- a-InZnO (In:Zn = 1:2), Zn atom (bonded to 4 O; to 5 O without the defect; 3.35 Å from the defect) at interstitial H (charge -1; as a hydroxyl; nearest metals Zn at 2.5 Å, Zn at 2.7 Å, In at 2.8 Å, Zn at 2.8 Å and In at 3.1 Å): HSE06 on r2SCAN geometries (remark: such values missed their lab check; a learned potential made the glass; it may ionize in a larger cell; metals trap two of the electrons, and in HSE06 such forms are almost never as stable as charge +1; includes a lasting rearrangement of the glass) zinc-67 quadrupolar coupling C_Q 25.0 MHz
- amorphous 1:3:6 indium-gallium-zinc oxide, Zn atom (bonded to 3 O; 1.44 Å from the defect) at an O vacancy with one H 4.2 Å away (charge -1; as H on metal; the missing O was bonded to 1 Ga and 3 Zn; the metals nearest to the vacant site are Zn at 1.4 Å, Zn at 1.4 Å, Zn at 1.6 Å, Zn at 3.4 Å and Zn at 3.4 Å): DFT-r2SCAN (remark: such values missed their lab check; a learned potential made the glass; metals trap two of the electrons, and in HSE06 such forms are almost never as stable as charge +1) zinc-67 quadrupolar coupling C_Q 21.4 MHz, asymmetry parameter η of the electric field gradient tensor 0.70
- a-GaZnO (Ga:Zn = 1:1), Zn atom (bonded to 4 O at 1.87 to 1.99 Å), sample 6, generated by quenching, no defect introduced: LAK on r2SCAN geometries (remark: such values missed their lab check; a learned potential made the glass) zinc-67 quadrupolar coupling C_Q -16.6 MHz
- a-GaZnO (Ga:Zn = 1:5), Zn atom (bonded to 4 O; to 5 O without the defect; 2.37 Å from the defect) at an O vacancy (charge +2; the missing O was bonded to 1 Ga and 3 Zn; nearest metals Zn at 2.3 Å, Zn at 2.4 Å, Zn at 2.5 Å, Ga at 3.1 Å and Zn at 3.4 Å): HSE06 on r2SCAN geometries (remark: such values missed their lab check; a learned potential made the glass; includes a lasting rearrangement of the glass) zinc-67 quadrupolar coupling C_Q 20.1 MHz